Zn$_2$Ni$_2$MgLa [P$\bar{3}$m1, No. 164] / r²SCAN / shortest Ni–Zn bond length: 2.45 Å / shortest Mg–Zn bond length: 2.75 Å / shortest La–Ni bond length: 3.22 Å
Pr$_3$Sb$_5$O$_{12}$ [I$\bar{4}$3m, No. 217] / HSE06 (remark: 4f levels left out) / calculated VBM–CBM gap: 4.3 eV
C$_7$H$_5$N$_3$O$_2$ [P$\bar{1}$, No. 2] / r2SCAN+rVV10 / effective mass of holes at 2° to the a-axis: 1.4 m0 / hole effective mass at 6° from the normal to the ac plane: 18 m0 / m$_h$ at 9° to [001]: 32 m0
PdNi$_8$V$_2$ [P$\bar{1}$, No. 2] / r²SCAN / DOS(E$_F$): 0.84 per eV per atom
MgRh4Zn8 [I4/mmm] / r²SCAN / width of the hyperbolic region: 0.00 eV / average interband contribution to Im(ε) in the 800–2500 nm range: 14
FeCo$_3$O$_8$ [Cc, No. 9] / r2SCAN+U / magnetisation μ$_{0M}$: 0.099 T
Al$_2$NbZr [Pnma, No. 62] / r²SCAN / unscreened plasma energy of the conduction electrons: 3.06 eV / minimum unscreened plasma energy over polarizations: 2.30 eV / position of the lowest plasmon resonance: 16.96 eV / opaque-surface solar absorptance α$_{sol}$: 44 % / visible light transmission (VLT) through a 10 nm film: 24 % / width of the hyperbolic region: 0.00 eV
GaIrLa$_3$ [C2/m, No. 12] / r²SCAN / ω$_p$: 2.20 eV / root-mean-square Fermi velocity: 2.38 ×10⁵ m/s / λ × ρ$_0$: 26.4 ×10⁻¹⁶ Ω m² / lowest plasma frequency ω$_p$: 1.89 eV / highest plasma frequency ω$_p$ in any direction: 2.38 eV / resistivity scaling figure of merit ρλ for the best axis: 23.9 ×10⁻¹⁶ Ω m²
NiBa$_2$SbN [P4/mmm, No. 123] / r2SCAN+rVV10 / optical reflectivity R at 450 nm: 35 % / optical reflectivity R at 550 nm: 38 % / optical reflectivity R at 633 nm: 43 % / optical reflectivity R at 650 nm: 44 %
Ba2Ge2Se5 [Pnma] / r2SCAN+rVV10 / hole effective mass along [010]: 0.76 m0 / hole effective mass along a: 2.7 m0 / m*$_h$,∥c: 7.2 m0
K3In3SnS8 [R-3m] / r2SCAN+rVV10 / E(VB) − E(VB−1): 0.00 eV
Rh$_2$La$_2$AsPO$_2$ [P4mm, No. 99] / r²SCAN / average interband contribution to Im(ε) in the 800–2500 nm range: 5.8
GdNaK$_2$F$_6$ [Fm$\bar{3}$m, No. 225] / r²SCAN / shortest Gd–F bond length: 2.19 Å / shortest Na–F bond length: 2.21 Å / shortest K–F bond length: 3.12 Å
GaRu$_5$Mo$_2$B$_2$ [P4/mbm, No. 127] / r²SCAN / unscreened plasma energy of the conduction electrons: 3.25 eV / minimum unscreened plasma energy over polarizations: 1.38 eV / position of the lowest plasmon resonance: 9.45 eV / opaque-surface solar absorptance α$_{sol}$: 41 % / visible light transmission (VLT) through a 10 nm film: 15 % / width of the hyperbolic region: 0.00 eV
In$_3$PbNa$_3$O$_8$ [R$\bar{3}$m, No. 166] / r²SCAN / electron effective mass m*: 0.34 m0
Sn$_4$Ir$_2$Rh [C2/m, No. 12] / r²SCAN / interband ε$_2$ at 0.5 eV: 29 / interband ε$_2$ at 0.75 eV: 25 / interband ε$_2$ at 1 eV: 24 / interband ε$_2$ at 1.25 eV: 18 / interband ε$_2$ at 1.5 eV: 21 / interband ε$_2$ at 2 eV: 17